First-principles data

ordered Ga0.6Al0.4Sb(1 0 0) surface (C2), 14.5 Å thick; HSE; theoretical minimum direct band gap: 0.864 eV; vs expt.: Ga0.6Al0.4Sb (alloy, F-43m): band gap 1.16 eV (300 K, cast ingot, p-type 8.6e17 to 2.8e18 cm-3, optical)
ordered Mg0.5Cd0.5Te(1 0 0) surface (Pmn21), 11.4 Å thick; HSE; theoretical minimum direct band gap: 2.814 eV